DFT results

Crystal & Case & Functional & Remark & Energy of the +2/0 charge transition level above the valence-band maximum of silicon [eV] & Energy of the +1/0 charge transition level above the valence-band maximum of silicon [eV] \\
\hline
an O vacancy near the interface of SiO2 on Si(001) (model 2) & 5.2 Å into the amorphous SiO2 from interface 1 & DFT-r2SCAN & one site in one model; one charge is only metastable; the same calculation in HSE06 missed its lab check & -0.87 & -1.92 \\